Computed values

1. GaInPAs [Pmm2]: HSE volume 24 Å^3/atom
2. InB3N2As2 [Pmm2]: HSE06+D3 calculated bandgap 0.5 eV
3. PbTl2MoWO8 [R3m]: r²SCAN calculated Eg^dir 3.806 eV
4. Nb3Mo2Cu2 [R3m]: mBEEF (remark: doubtful: the average over energy may be far from the value at the Fermi level itself, and can even change the other way) electronic density of states near the Fermi level (within about 0.2 eV) 1.056 states/eV per atom
5. MoCoIrGe [F-43m]: rev-vdW-DF2 formation energy from the elements 0.0 eV/atom
6. Pt3CuGe6 [R-3m], +3% uniaxial strain along [0001]: TPSS electronic density of states near the Fermi level (within about 0.2 eV) 0.353 states/eV per atom
7. Ba3RuFe2O9 [P-3m1]: OFR2 magnetic moment 0.7 μ_B/atom
8. Au5AsS4 [P-1]: r²SCAN unit cell dimension a 3.839 Å, length of lattice vector b 7.383 Å, c 7.720 Å, volumetric mass density 9.591 g cm⁻³, mean distance to the closest neighbouring atom 2.345 Å